| Compound | Symmetry | Functional | Remark | Formation enthalpy [eV/atom] |
|---|---|---|---|---|
| tetragonal Mg2Ni3PdAl2 | No. 107 | LAK | doubtful: it includes the strain energy of another functional's geometry | -0.44 |